DFT results

At the PBEsol level, BaSr3SbBr5 (Imm2) (remark: doubtful: the cell and its end members may not have kept one structure) shows an energy of mixing from Sr4SbBr5 and Ba4SbBr5 in the C2/m structure of -10.69 meV/atom.